HSE03 run on Re2CoSi (space group F-43m) finished: magnetic moment = 0.54 μB per atom
SCAN run on Al4AsSb3 (space group I-42m), +2.4% biaxial strain in the (001) plane, other dimensions held finished: hole mass (harmonic mean over directions) = 0.179 m_e, energy relative to the unstrained cell = 12.80 meV/atom, mean in-plane stress, positive in tension = 2.976 GPa
GLLB-SC run on monoclinic hafnium titanium oxide (HfTi₃O₈) (space group P2) finished: calculated band gap = 4.85 eV
DFT (PBE) run on tetragonal Ir₂Pd intermetallic (space group I4/mmm), -1% uniaxial strain along [001] finished: density of states within about 0.2 eV of the Fermi level = 1.312 states/eV per atom, energy relative to the unstrained cell = 0.999 meV/atom, uniaxial stress, positive in tension = -2.491 GPa
DFT (r2SCAN) run on rubidium fluoride (RbF), two-dimensional (2D) nanosheet (remark: doubtful) finished: hole mass (harmonic mean over directions) = 1.910 m_e
SevenNet-0 (machine-learned potential) run on PbCaTi2O6 (space group I-42m) finished: volume = 12.0 Å³ per atom
PBE+D3(BJ) run on MoReS2Te2 (space group P3m1), -4.5% biaxial strain in the (0001) plane finished: volume = 18.8 Å³ per atom
DFT (LDA) run on orthorhombic zirconium hafnium oxide (ZrHf₃O₈) (space group Cmmm) finished: density = 8.530 g/cm³, mean distance to the nearest neighbour = 2.068 Å, lattice constant a = 6.778 Å, lattice constant b = 6.785 Å, lattice constant c = 6.390 Å, mean distance from the Hf site to its 6 nearest neighbours = 2.069 Å
SevenNet-0+D3(BJ) (machine-learned potential) run on tetragonal yttrium indium aluminum nitride (YInAlN₃) (space group I4mm) finished: formation energy = -0.86 eV per atom
DFT (LDA) run on perovskite F₃MnRb, +2% uniaxial strain along [110] finished: volume = 14.1 Å³ per atom
DFT (PBEsol) run on epsilon1-Cu₃Ge, +3.6% shear strain between [001] and [100] finished: mean distance to the nearest neighbour = 2.526 Å, shortest distance from Ge to its first shell of neighbours = 2.524 Å, longest distance from Ge to its first shell of neighbours = 2.648 Å
DFT (LDA) run on rhombohedral MgN₂Si (space group R3m) finished: volume = 10.7 Å³ per atom